Nb2CoIr (Pmn2_1), -4.5% biaxial strain in the (010) plane by DFT (LDA) → calculated E_gap 0.00 eV